{"compound": "PtCoSi4", "space_group": "P4/mmm, no. 123", "method": "DFT (PBEsol)", "remark": "doubtful: the cell and its end members may not have kept one structure", "energy of mixing ΔE_mix (reference states: CoSi2 and PtSi2, both in space group Fm-3m) [meV atom⁻¹]": -13.06}
{"compound": "PtCo3Si8", "space_group": "Pm-3m, no. 221", "method": "HISS", "remark": "doubtful", "energy of mixing ΔE_mix (reference states: CoSi2 and PtSi2, both in space group Fm-3m) [meV atom⁻¹]": -9.190}